Task: estimate the HSE06 result for MgNiIr5CdB2 [P2/m].
Answer: ΔH_f -0.33 eV per atom

Task: estimate the r2SCAN+rVV10 result for ScAl₂Se₄ [P-3m1, No. 164].
Answer: total magnetic moment per atom 0.00 μB per atom

Q: What does r2SCAN+rVV10 give for PbBi₂S₄ [P-6, No. 174]?
A: The ΔH_f is -0.50 eV per atom.

Q: What does r²SCAN give for CsLu₉In₈Se₁₈ [C2/m, No. 12]?
A: The theoretical band gap including spin-orbit coupling is 0.94 eV.

Q: What does r²SCAN give for MgNb₈Ge₄C₆ [P2/m, No. 10]?
A: The ΔH_f is -0.48 eV per atom.

Task: estimate the r2SCANh result for Ag₃₂O₁₆N₁₆SeS₇ [P1, No. 1].
Answer: theoretical band gap including spin-orbit coupling 1.67 eV, mass density 6.44 g/cc and energy relative to the most stable decomposition products 441 meV/atom

Task: estimate the r2SCAN+rVV10 result for Mg₂CoN₂(001) [Cmme, No. 67].
Answer: IP 4.59 eV

Q: What does r²SCAN give for K₂VMo₇S₁₆ [P1, No. 1]?
A: The ΔH_f is -0.99 eV per atom.